We ran DD-PBE0 on HSE06 geometries on a pair made of N replacing O and Y replacing Al (N_O–Y_Al) in corundum (Al2O3) (charge 0, spin 1/2, about C1 symmetry, nucleus: Al with 5 O at 1.86 to 2.01 Å and 1 N at 1.99 Å, 1.99 Å from the atom with the most spin) (remark: the isotropic part lacks core polarization) and found that its ²⁷Al isotropic hyperfine coupling constant is -15.0 MHz and its ²⁷Al anisotropic hyperfine constant b (A∥ = a + 2b) is 1.65 MHz.